DFT results

Q: What does PBEsol give for Ru₃₀Ta₄₅N₂₅ in the amorphous state (melt-quenched) (remark: a learned potential made the glass)?
A: The shortest N–N distance is 2.43 Å, the minimum N–Ru nearest-neighbour separation is 1.95 Å, the minimum N–Ta nearest-neighbour separation is 1.96 Å, the shortest Ru–Ru distance is 2.45 Å, the minimum Ru–Ta nearest-neighbour separation is 2.38 Å and the shortest Ta–Ta distance is 2.63 Å.